compound; space group; case; theory; remark; result
V3W6Cr2 intermetallic; C2/m; (110) surface, 8.5 Å film; PBEsol; -; electronic DOS in a window of about ±0.2 eV centered on the Fermi energy 0.862 states/eV per atom
EuCuGa3 intermetallic; I4mm; (100) surface, 8.4 Å film; r²SCAN; not the ground state; workfunction 3.88 eV
niobium vanadium carbide (Nb4VC5); C2/m; -; PBEsol; without LO-TO splitting; highest-frequency Γ mode without LO–TO splitting 675 cm^-1
calcium silver silicide (Ca2AgSi3); Fmmm; -; rMS-RPBEl; -; electronic DOS in a window of about ±0.4 eV centered on the Fermi energy 0.198 states/eV per atom